At the binary-encounter-Bethe (BEB) theory on G0W0 levels//ωB97X-D3(BJ) level, gaseous TeCl(NEt2) (name: chloro(diethylamido)tellurium) (remark: not checked against measurements) shows a Maxwellian EII rate coefficient at kT_e = 2 eV of 1e-15 m³/s, a Maxwellian EII rate coefficient at kT_e = 3 eV of 6.7e-15 m³/s, a Maxwellian EII rate coefficient at kT_e = 5 eV of 3.8e-14 m³/s and a Maxwellian EII rate coefficient at kT_e = 10 eV of 1.8e-13 m³/s.
According to binary-encounter-Bethe (BEB) theory on G0W0 levels//ωB97X-D3(BJ), gaseous RuHCl (name: chlorohydridoruthenium) (remark: not checked against measurements; a ground state's spin is unsure) has a Maxwellian EII rate coefficient at kT_e = 2 eV of 3.1e-16 m³/s, a Maxwellian EII rate coefficient at kT_e = 3 eV of 2.6e-15 m³/s, a Maxwellian EII rate coefficient at kT_e = 5 eV of 1.6e-14 m³/s and a Maxwellian EII rate coefficient at kT_e = 10 eV of 7.6e-14 m³/s.
At the binary-encounter-Bethe (BEB) theory on G0W0 levels//ωB97X-D3(BJ) level, gaseous Ir(CO)2 (name: dicarbonyliridium) (remark: not checked against measurements) shows a Maxwellian EII rate coefficient at kT_e = 2 eV of 7.5e-16 m³/s, a Maxwellian EII rate coefficient at kT_e = 3 eV of 4.6e-15 m³/s, a Maxwellian EII rate coefficient at kT_e = 5 eV of 2.3e-14 m³/s and a Maxwellian EII rate coefficient at kT_e = 10 eV of 1e-13 m³/s.
According to binary-encounter-Bethe (BEB) theory on G0W0 levels//ωB97X-D3(BJ), gaseous SrO (name: strontium monoxide) (remark: not checked against measurements) has a Maxwellian EII rate coefficient at kT_e = 2 eV of 3.6e-15 m³/s, a Maxwellian EII rate coefficient at kT_e = 3 eV of 1.4e-14 m³/s, a Maxwellian EII rate coefficient at kT_e = 5 eV of 4.4e-14 m³/s and a Maxwellian EII rate coefficient at kT_e = 10 eV of 1.3e-13 m³/s.
At the binary-encounter-Bethe (BEB) theory on G0W0 levels//ωB97X-D3(BJ) level, gaseous CoFCl (name: chlorofluorocobalt) (remark: not checked against measurements) shows a Maxwellian EII rate coefficient at kT_e = 2 eV of 8.6e-17 m³/s, a Maxwellian EII rate coefficient at kT_e = 3 eV of 9.2e-16 m³/s, a Maxwellian EII rate coefficient at kT_e = 5 eV of 7.2e-15 m³/s and a Maxwellian EII rate coefficient at kT_e = 10 eV of 4.3e-14 m³/s.
At the binary-encounter-Bethe (BEB) theory on Hartree-Fock orbitals with an ωB97M-V threshold level, gaseous ScOF (name: fluorooxoscandium) (remark: not checked against measurements) shows a Maxwellian EII rate coefficient at kT_e = 2 eV of 1.6e-16 m³/s, a Maxwellian EII rate coefficient at kT_e = 3 eV of 1.3e-15 m³/s and a Maxwellian EII rate coefficient at kT_e = 5 eV of 8.3e-15 m³/s.
According to binary-encounter-Bethe (BEB) theory on G0W0 levels//ωB97X-D3(BJ), gaseous ZrCpBr2 (name: dibromo(cyclopentadienyl)zirconium) (remark: not checked against measurements) has a Maxwellian EII rate coefficient at kT_e = 2 eV of 1.3e-15 m³/s, a Maxwellian EII rate coefficient at kT_e = 3 eV of 8.3e-15 m³/s, a Maxwellian EII rate coefficient at kT_e = 5 eV of 4.6e-14 m³/s and a Maxwellian EII rate coefficient at kT_e = 10 eV of 2.1e-13 m³/s.
At the binary-encounter-Bethe (BEB) theory on G0W0 levels//ωB97X-D3(BJ) level, gaseous Pd(PF3)2 (name: bis(trifluorophosphine)palladium) (remark: not checked against measurements) shows a Maxwellian EII rate coefficient at kT_e = 2 eV of 4.5e-16 m³/s, a Maxwellian EII rate coefficient at kT_e = 3 eV of 3.2e-15 m³/s, a Maxwellian EII rate coefficient at kT_e = 5 eV of 2e-14 m³/s and a Maxwellian EII rate coefficient at kT_e = 10 eV of 1.1e-13 m³/s.
According to binary-encounter-Bethe (BEB) theory on G0W0 levels//ωB97X-D3(BJ), gaseous Sb(vinyl)3 (name: trivinylantimony) (remark: not checked against measurements) has a Maxwellian EII rate coefficient at kT_e = 2 eV of 8.7e-16 m³/s, a Maxwellian EII rate coefficient at kT_e = 3 eV of 6.1e-15 m³/s, a Maxwellian EII rate coefficient at kT_e = 5 eV of 3.5e-14 m³/s and a Maxwellian EII rate coefficient at kT_e = 10 eV of 1.6e-13 m³/s.
According to binary-encounter-Bethe (BEB) theory on G0W0 levels//ωB97X-D3(BJ), gaseous TiO(OH) (name: hydroxooxotitanium) (remark: not checked against measurements) has a Maxwellian EII rate coefficient at kT_e = 2 eV of 3.2e-16 m³/s, a Maxwellian EII rate coefficient at kT_e = 3 eV of 2.2e-15 m³/s, a Maxwellian EII rate coefficient at kT_e = 5 eV of 1.3e-14 m³/s and a Maxwellian EII rate coefficient at kT_e = 10 eV of 6e-14 m³/s.
At the binary-encounter-Bethe (BEB) theory on G0W0 levels//ωB97X-D3(BJ) level, gaseous Ge(CH2SiMe3)Cl3 (name: trichloro(trimethylsilylmethyl)germane) (remark: not checked against measurements) shows a Maxwellian EII rate coefficient at kT_e = 2 eV of 4.9e-16 m³/s, a Maxwellian EII rate coefficient at kT_e = 3 eV of 4.9e-15 m³/s, a Maxwellian EII rate coefficient at kT_e = 5 eV of 3.6e-14 m³/s and a Maxwellian EII rate coefficient at kT_e = 10 eV of 2e-13 m³/s.
According to binary-encounter-Bethe (BEB) theory on G0W0 levels//ωB97X-D3(BJ), gaseous AuCl(N2) (name: chloro(dinitrogen)gold) (remark: not checked against measurements) has a Maxwellian EII rate coefficient at kT_e = 2 eV of 3.4e-16 m³/s, a Maxwellian EII rate coefficient at kT_e = 3 eV of 2.8e-15 m³/s, a Maxwellian EII rate coefficient at kT_e = 5 eV of 1.8e-14 m³/s and a Maxwellian EII rate coefficient at kT_e = 10 eV of 9e-14 m³/s.
At the binary-encounter-Bethe (BEB) theory on Hartree-Fock orbitals with an ωB97M-V threshold level, gaseous CrO2H(NMe2) (name: (dimethylamido)hydridodioxochromium) (remark: not checked against measurements; its ionization threshold is unsure) shows a Maxwellian EII rate coefficient at kT_e = 2 eV of 1.4e-16 m³/s, a Maxwellian EII rate coefficient at kT_e = 3 eV of 1.4e-15 m³/s, a Maxwellian EII rate coefficient at kT_e = 5 eV of 1.1e-14 m³/s and a Maxwellian EII rate coefficient at kT_e = 10 eV of 7e-14 m³/s.
According to binary-encounter-Bethe (BEB) theory on G0W0 levels//ωB97X-D3(BJ), gaseous IrCp(CO)(CNMe) (name: carbonyl(cyclopentadienyl)(methyl isocyanide)iridium) (remark: not checked against measurements) has a Maxwellian EII rate coefficient at kT_e = 2 eV of 2.1e-15 m³/s, a Maxwellian EII rate coefficient at kT_e = 3 eV of 1.1e-14 m³/s, a Maxwellian EII rate coefficient at kT_e = 5 eV of 5.4e-14 m³/s and a Maxwellian EII rate coefficient at kT_e = 10 eV of 2.3e-13 m³/s.
At the binary-encounter-Bethe (BEB) theory on G0W0 levels//ωB97X-D3(BJ) level, gaseous MoSCl4 (name: tetrachlorosulfidomolybdenum) (remark: not checked against measurements) shows a Maxwellian EII rate coefficient at kT_e = 2 eV of 4.8e-16 m³/s, a Maxwellian EII rate coefficient at kT_e = 3 eV of 4.5e-15 m³/s, a Maxwellian EII rate coefficient at kT_e = 5 eV of 3.1e-14 m³/s and a Maxwellian EII rate coefficient at kT_e = 10 eV of 1.6e-13 m³/s.
At the binary-encounter-Bethe (BEB) theory on G0W0 levels//ωB97X-D3(BJ) level, gaseous InMe2Et (name: ethyldimethylindium) (remark: not checked against measurements) shows a Maxwellian EII rate coefficient at kT_e = 2 eV of 5.7e-16 m³/s, a Maxwellian EII rate coefficient at kT_e = 3 eV of 4.2e-15 m³/s, a Maxwellian EII rate coefficient at kT_e = 5 eV of 2.6e-14 m³/s and a Maxwellian EII rate coefficient at kT_e = 10 eV of 1.3e-13 m³/s.
According to binary-encounter-Bethe (BEB) theory on G0W0 levels//ωB97X-D3(BJ), gaseous In(acac) (name: (acetylacetonato)indium) (remark: not checked against measurements) has a Maxwellian EII rate coefficient at kT_e = 2 eV of 7.5e-16 m³/s, a Maxwellian EII rate coefficient at kT_e = 3 eV of 5e-15 m³/s, a Maxwellian EII rate coefficient at kT_e = 5 eV of 2.9e-14 m³/s and a Maxwellian EII rate coefficient at kT_e = 10 eV of 1.4e-13 m³/s.
According to binary-encounter-Bethe (BEB) theory on G0W0 levels//ωB97X-D3(BJ), gaseous SiMe(NMe2)3 (name: tris(dimethylamino)(methyl)silane) (remark: not checked against measurements) has a Maxwellian EII rate coefficient at kT_e = 2 eV of 1.1e-15 m³/s, a Maxwellian EII rate coefficient at kT_e = 3 eV of 7.6e-15 m³/s, a Maxwellian EII rate coefficient at kT_e = 5 eV of 4.5e-14 m³/s and a Maxwellian EII rate coefficient at kT_e = 10 eV of 2.3e-13 m³/s.
According to binary-encounter-Bethe (BEB) theory on Hartree-Fock orbitals with an ωB97M-V threshold, gaseous RuMe3 (name: trimethylruthenium) (remark: not checked against measurements) has a Maxwellian EII rate coefficient at kT_e = 2 eV of 6.7e-16 m³/s.
According to binary-encounter-Bethe (BEB) theory on G0W0 levels//ωB97X-D3(BJ), gaseous BEtCl (name: chloro(ethyl)boron) (remark: not checked against measurements) has a Maxwellian EII rate coefficient at kT_e = 2 eV of 3.3e-16 m³/s, a Maxwellian EII rate coefficient at kT_e = 3 eV of 2.4e-15 m³/s, a Maxwellian EII rate coefficient at kT_e = 5 eV of 1.5e-14 m³/s and a Maxwellian EII rate coefficient at kT_e = 10 eV of 8e-14 m³/s.
According to binary-encounter-Bethe (BEB) theory on G0W0 levels//ωB97X-D3(BJ), gaseous Te(SH) (name: (sulfanyl)tellurium) (remark: not checked against measurements) has a Maxwellian EII rate coefficient at kT_e = 2 eV of 8e-16 m³/s, a Maxwellian EII rate coefficient at kT_e = 3 eV of 4.9e-15 m³/s, a Maxwellian EII rate coefficient at kT_e = 5 eV of 2.4e-14 m³/s and a Maxwellian EII rate coefficient at kT_e = 10 eV of 9.6e-14 m³/s.
At the binary-encounter-Bethe (BEB) theory on G0W0 levels//ωB97X-D3(BJ) level, gaseous Fe(OH) (name: hydroxoiron) (remark: not checked against measurements; a ground state's spin is unsure) shows a Maxwellian EII rate coefficient at kT_e = 2 eV of 4.7e-16 m³/s, a Maxwellian EII rate coefficient at kT_e = 3 eV of 2.5e-15 m³/s, a Maxwellian EII rate coefficient at kT_e = 5 eV of 1.2e-14 m³/s and a Maxwellian EII rate coefficient at kT_e = 10 eV of 5e-14 m³/s.
According to binary-encounter-Bethe (BEB) theory on G0W0 levels//ωB97X-D3(BJ), gaseous Zn(NEtMe)2 (name: bis(ethylmethylamido)zinc) (remark: not checked against measurements) has a Maxwellian EII rate coefficient at kT_e = 2 eV of 1e-15 m³/s, a Maxwellian EII rate coefficient at kT_e = 3 eV of 6.5e-15 m³/s, a Maxwellian EII rate coefficient at kT_e = 5 eV of 3.7e-14 m³/s and a Maxwellian EII rate coefficient at kT_e = 10 eV of 1.8e-13 m³/s.
At the binary-encounter-Bethe (BEB) theory on G0W0 levels//ωB97X-D3(BJ) level, gaseous Zn(acac)2 (name: bis(acetylacetonato)zinc) (remark: not checked against measurements) shows a Maxwellian EII rate coefficient at kT_e = 2 eV of 8.2e-16 m³/s, a Maxwellian EII rate coefficient at kT_e = 3 eV of 6.1e-15 m³/s, a Maxwellian EII rate coefficient at kT_e = 5 eV of 3.9e-14 m³/s and a Maxwellian EII rate coefficient at kT_e = 10 eV of 2.1e-13 m³/s.